Simulation summary

With PBEsol, with HSE06's band energies, we obtain for CuAlTeSe in I212121, #24 (carriers: electrons) an electron mobility from full matrix elements, along the best axis of 1600 cm²/(V s), a weighted electron mobility, the mobility times the density-of-states mass to the power 3/2 of 100 cm²/(V s), a momentum relaxation time of electrons of 160 fs, a size of the Seebeck coefficient with 10¹⁸ electrons per cm³, by that model of 220 μV/K, an acoustic phonons' share of the electrons' resistance, to the nearest 5% of 5 % and an electrons' density-of-states mass on HSE06's bands of 0.17 mₑ.
With PBEsol, with HSE06's band energies, we obtain for SnGeBr8 in F-43m (carriers: electrons) an electron mobility from full matrix elements, along the best axis of 77 cm²/(V s), a weighted electron mobility, the mobility times the density-of-states mass to the power 3/2 of 19 cm²/(V s), a momentum relaxation time of electrons of 18 fs, a size of the Seebeck coefficient with 10¹⁸ electrons per cm³, by that model of 330 μV/K, an acoustic phonons' share of the electrons' resistance, to the nearest 5% of 20 % and an electrons' density-of-states mass on HSE06's bands of 0.39 mₑ.
Calculations on InAl4Sb5 in I-4, #82 (carriers: electrons) with PBEsol, with HSE06's band energies yield an electron mobility from full matrix elements, along the best axis of 380 cm²/(V s), an electron mobility along c, where the crystal is tetragonal, trigonal or hexagonal of 380 cm²/(V s), a weighted electron mobility, the mobility times the density-of-states mass to the power 3/2 of 460 cm²/(V s), a momentum relaxation time of electrons of 58 fs, a size of the Seebeck coefficient with 10¹⁸ electrons per cm³, by that model of 480 μV/K and an electrons' density-of-states mass on HSE06's bands of 1.20 mₑ.
With PBEsol, with HSE06's band energies, we obtain for BeSi5C4N2 in P-4m2, #115 (carriers: electrons) an electron mobility from full matrix elements, along the best axis of 1400 cm²/(V s), an electron mobility in the basal plane, where the crystal is tetragonal, trigonal or hexagonal of 1300 cm²/(V s), an electron mobility along c of 1400 cm²/(V s), a weighted electron mobility, the mobility times the density-of-states mass to the power 3/2 of 750 cm²/(V s), a momentum relaxation time of electrons of 260 fs and a size of the Seebeck coefficient with 10¹⁸ electrons per cm³, by that model of 400 μV/K.
With PBEsol, with HSE06's band energies, we obtain for CuHgZnAlS4 in I-4, #82 (carriers: electrons) an electron mobility from full matrix elements, along the best axis of 350 cm²/(V s), an electron mobility in the basal plane, where the crystal is tetragonal, trigonal or hexagonal of 350 cm²/(V s), an electron mobility along c, where the crystal is tetragonal, trigonal or hexagonal of 330 cm²/(V s), a weighted electron mobility, the mobility times the density-of-states mass to the power 3/2 of 33 cm²/(V s), a momentum relaxation time of electrons of 43 fs and a size of the Seebeck coefficient with 10¹⁸ electrons per cm³, by that model of 260 μV/K.
Calculations on 3R-CuInO2 (carriers: electrons) with PBEsol, with HSE06's band energies yield an electron mobility from full matrix elements, along the best axis of 200 cm²/(V s), an electron mobility in the basal plane, where the crystal is tetragonal, trigonal or hexagonal of 200 cm²/(V s), an electron mobility along c of 190 cm²/(V s), a weighted electron mobility, the mobility times the density-of-states mass to the power 3/2 of 61 cm²/(V s), a momentum relaxation time of electrons of 52 fs and a size of the Seebeck coefficient with 10¹⁸ electrons per cm³, by that model of 340 μV/K.
Calculations on SiSeS in Pmmn, #59 (carriers: electrons) with PBEsol, with HSE06's band energies yield an electron mobility from full matrix elements, along the best axis of 290 cm²/(V s), a weighted electron mobility, the mobility times the density-of-states mass to the power 3/2 of 69 cm²/(V s), a momentum relaxation time of electrons of 43 fs, a size of the Seebeck coefficient with 10¹⁸ electrons per cm³, by that model of 350 μV/K, an acoustic phonons' share of the electrons' resistance, to the nearest 5% of 25 % and an electrons' density-of-states mass on HSE06's bands of 0.48 mₑ.
Calculations on GeSi4S6 in F-43m, #216 (carriers: both) with PBEsol, with HSE06's band energies yield an electron mobility from full matrix elements, along the best axis of 340 cm²/(V s), a weighted electron mobility, the mobility times the density-of-states mass to the power 3/2 of 51 cm²/(V s), a momentum relaxation time of electrons of 61 fs, a size of the Seebeck coefficient with 10¹⁸ electrons per cm³, by that model of 290 μV/K, an acoustic phonons' share of the electrons' resistance, to the nearest 5% of 0.00 % and an electrons' density-of-states mass on HSE06's bands of 0.28 mₑ.
With PBEsol, with HSE06's band energies, we obtain for BaSrZn4P4 in P-3m1, #164 (carriers: electrons) an electron mobility from full matrix elements, along the best axis of 92 cm²/(V s), an electron mobility in the basal plane, where the crystal is tetragonal, trigonal or hexagonal of 92 cm²/(V s), an electron mobility along c, where the crystal is tetragonal, trigonal or hexagonal of 12 cm²/(V s), a weighted electron mobility, the mobility times the density-of-states mass to the power 3/2 of 120 cm²/(V s), a momentum relaxation time of electrons of 18 fs and a size of the Seebeck coefficient with 10¹⁸ electrons per cm³, by that model of 500 μV/K.
With PBEsol, with HSE06's band energies, we obtain for Zn4SiO6 in P3 (carriers: electrons) an electron mobility from full matrix elements, along the best axis of 94 cm²/(V s), an electron mobility in the basal plane, where the crystal is tetragonal, trigonal or hexagonal of 94 cm²/(V s), an electron mobility along c of 85 cm²/(V s), a weighted electron mobility, the mobility times the density-of-states mass to the power 3/2 of 19 cm²/(V s), a momentum relaxation time of electrons of 18 fs and a size of the Seebeck coefficient with 10¹⁸ electrons per cm³, by that model of 320 μV/K.
Calculations on delafossite AgAlO2 in R-3m, #166 (carriers: electrons) with PBEsol, with HSE06's band energies yield an electron mobility from full matrix elements, along the best axis of 240 cm²/(V s), an electron mobility in the basal plane, where the crystal is tetragonal, trigonal or hexagonal of 84 cm²/(V s), an electron mobility along c of 240 cm²/(V s), a weighted electron mobility, the mobility times the density-of-states mass to the power 3/2 of 71 cm²/(V s), a momentum relaxation time of electrons of 42 fs and a size of the Seebeck coefficient with 10¹⁸ electrons per cm³, by that model of 390 μV/K.
With PBEsol, with HSE06's band energies, we obtain for KPrCdZnS4 in P3m1 (carriers: electrons) an electron mobility from full matrix elements, along the best axis of 45 cm²/(V s), an electron mobility in the basal plane, where the crystal is tetragonal, trigonal or hexagonal of 45 cm²/(V s), a weighted electron mobility, the mobility times the density-of-states mass to the power 3/2 of 25 cm²/(V s), a momentum relaxation time of electrons of 12 fs, a size of the Seebeck coefficient with 10¹⁸ electrons per cm³, by that model of 460 μV/K and an electrons' density-of-states mass on HSE06's bands of 0.77 mₑ.
Calculations on marcasite-type RuTe2 (carriers: electrons) with PBEsol, with HSE06's band energies yield an electron mobility from full matrix elements, along the best axis of 120 cm²/(V s), a weighted electron mobility, the mobility times the density-of-states mass to the power 3/2 of 100 cm²/(V s), a momentum relaxation time of electrons of 62 fs, a size of the Seebeck coefficient with 10¹⁸ electrons per cm³, by that model of 460 μV/K, an acoustic phonons' share of the electrons' resistance, to the nearest 5% of 5 % and an electrons' density-of-states mass on HSE06's bands of 0.89 mₑ.
With PBEsol, with HSE06's band energies, we obtain for AlBP2 in I-42d, #122 (carriers: electrons) an electron mobility from full matrix elements, along the best axis of 1300 cm²/(V s), an electron mobility in the basal plane, where the crystal is tetragonal, trigonal or hexagonal of 1300 cm²/(V s), an electron mobility along c, where the crystal is tetragonal, trigonal or hexagonal of 450 cm²/(V s), a weighted electron mobility, the mobility times the density-of-states mass to the power 3/2 of 210 cm²/(V s), a momentum relaxation time of electrons of 190 fs and a size of the Seebeck coefficient with 10¹⁸ electrons per cm³, by that model of 310 μV/K.
With PBEsol, with HSE06's band energies, we obtain for chalcopyrite CuAlS2 in I-42d, #122 (carriers: electrons) an electron mobility from full matrix elements, along the best axis of 400 cm²/(V s), an electron mobility in the basal plane, where the crystal is tetragonal, trigonal or hexagonal of 400 cm²/(V s), an electron mobility along c, where the crystal is tetragonal, trigonal or hexagonal of 270 cm²/(V s), a weighted electron mobility, the mobility times the density-of-states mass to the power 3/2 of 130 cm²/(V s), a momentum relaxation time of electrons of 73 fs and a size of the Seebeck coefficient with 10¹⁸ electrons per cm³, by that model of 360 μV/K.
With PBEsol, with HSE06's band energies, we obtain for MgZn2O3 in Immm, #71 (carriers: electrons) an electron mobility from full matrix elements, along the best axis of 290 cm²/(V s), a weighted electron mobility, the mobility times the density-of-states mass to the power 3/2 of 40 cm²/(V s), a momentum relaxation time of electrons of 45 fs, a size of the Seebeck coefficient with 10¹⁸ electrons per cm³, by that model of 280 μV/K, an acoustic phonons' share of the electrons' resistance, to the nearest 5% of 0.00 % and an electrons' density-of-states mass on HSE06's bands of 0.27 mₑ.
Calculations on wurtzite AlP (carriers: electrons) with PBEsol, with HSE06's band energies yield an electron mobility from full matrix elements, along the best axis of 400 cm²/(V s), an electron mobility in the basal plane, where the crystal is tetragonal, trigonal or hexagonal of 400 cm²/(V s), an electron mobility along c, where the crystal is tetragonal, trigonal or hexagonal of 130 cm²/(V s), a weighted electron mobility, the mobility times the density-of-states mass to the power 3/2 of 330 cm²/(V s), a momentum relaxation time of electrons of 57 fs and a size of the Seebeck coefficient with 10¹⁸ electrons per cm³, by that model of 440 μV/K.
With PBEsol, with HSE06's band energies, we obtain for CaSnO3 in R-3 (carriers: electrons) an electron mobility from full matrix elements, along the best axis of 160 cm²/(V s), an electron mobility in the basal plane, where the crystal is tetragonal, trigonal or hexagonal of 160 cm²/(V s), an electron mobility along c, where the crystal is tetragonal, trigonal or hexagonal of 120 cm²/(V s), a weighted electron mobility, the mobility times the density-of-states mass to the power 3/2 of 35 cm²/(V s), a momentum relaxation time of electrons of 33 fs and a size of the Seebeck coefficient with 10¹⁸ electrons per cm³, by that model of 320 μV/K.
With PBEsol, with HSE06's band energies, we obtain for ZnIn2GeP4 in I-42m (carriers: electrons) an electron mobility from full matrix elements, along the best axis of 1700 cm²/(V s), an electron mobility in the basal plane, where the crystal is tetragonal, trigonal or hexagonal of 1700 cm²/(V s), an electron mobility along c, where the crystal is tetragonal, trigonal or hexagonal of 1500 cm²/(V s), a weighted electron mobility, the mobility times the density-of-states mass to the power 3/2 of 140 cm²/(V s), a momentum relaxation time of electrons of 170 fs and a size of the Seebeck coefficient with 10¹⁸ electrons per cm³, by that model of 260 μV/K.
Calculations on KHoS2 in R-3m, #166 (carriers: electrons) with PBEsol, with HSE06's band energies yield an electron mobility from full matrix elements, along the best axis of 51 cm²/(V s), an electron mobility in the basal plane, where the crystal is tetragonal, trigonal or hexagonal of 51 cm²/(V s), an electron mobility along c of 37 cm²/(V s), a weighted electron mobility, the mobility times the density-of-states mass to the power 3/2 of 71 cm²/(V s), a momentum relaxation time of electrons of 14 fs and a size of the Seebeck coefficient with 10¹⁸ electrons per cm³, by that model of 490 μV/K.
With PBEsol, with HSE06's band energies, we obtain for Be3N2 in P63/mmc, #194 (carriers: electrons) an electron mobility from full matrix elements, along the best axis of 470 cm²/(V s), an electron mobility in the basal plane, where the crystal is tetragonal, trigonal or hexagonal of 370 cm²/(V s), an electron mobility along c, where the crystal is tetragonal, trigonal or hexagonal of 470 cm²/(V s), a weighted electron mobility, the mobility times the density-of-states mass to the power 3/2 of 250 cm²/(V s), a momentum relaxation time of electrons of 78 fs and a size of the Seebeck coefficient with 10¹⁸ electrons per cm³, by that model of 400 μV/K.
Calculations on CaSnN2 in R-3m, #166 (carriers: electrons) with PBEsol, with HSE06's band energies yield an electron mobility from full matrix elements, along the best axis of 1000 cm²/(V s), an electron mobility in the basal plane, where the crystal is tetragonal, trigonal or hexagonal of 1000 cm²/(V s), an electron mobility along c of 770 cm²/(V s), a weighted electron mobility, the mobility times the density-of-states mass to the power 3/2 of 88 cm²/(V s), a momentum relaxation time of electrons of 110 fs and a size of the Seebeck coefficient with 10¹⁸ electrons per cm³, by that model of 250 μV/K.
Calculations on alpha-SnSe in Pnma, #62 (carriers: electrons) with PBEsol, with HSE06's band energies yield an electron mobility from full matrix elements, along the best axis of 300 cm²/(V s), a weighted electron mobility, the mobility times the density-of-states mass to the power 3/2 of 73 cm²/(V s), a momentum relaxation time of electrons of 38 fs, a size of the Seebeck coefficient with 10¹⁸ electrons per cm³, by that model of 360 μV/K, an acoustic phonons' share of the electrons' resistance, to the nearest 5% of 5 % and an electrons' density-of-states mass on HSE06's bands of 0.43 mₑ.
Calculations on TiO2 in Pmmn (carriers: both) with PBEsol, with HSE06's band energies yield an electron mobility from full matrix elements, along the best axis of 37 cm²/(V s), a weighted electron mobility, the mobility times the density-of-states mass to the power 3/2 of 180 cm²/(V s), a momentum relaxation time of electrons of 17 fs, a size of the Seebeck coefficient with 10¹⁸ electrons per cm³, by that model of 630 μV/K, an acoustic phonons' share of the electrons' resistance, to the nearest 5% of 5 % and an electrons' density-of-states mass on HSE06's bands of 5.02 mₑ.